Calculated properties

We ran DFT-r2SCAN on HfPd2 in I4/mmm and found that its ρ<sub>calc</sub> is 12.86 g/cc, its cohesive energy (E<sub>coh</sub>) is 5.67 eV atom⁻¹ and its density of states at the Fermi level is 0.584 per eV per atom.